Calculated properties

## free-standing (100) slab of monoclinic (P21/c) HfO2 with 6 cation layers, with 2 HCl taken up on each face per 27 Å² cell
r2SCAN+rVV10 results
remark: not checked against measurements
surface stress component parallel to the 5.18 Å lattice vector (positive = tensile): -3.03 N/m
diagonal component of the surface stress tensor perpendicular to the 5.18 Å lattice vector (tension taken as positive): 0.64 N/m
absolute in-plane shear surface stress parallel to the 5.18 Å cell edge: 0.01 N/m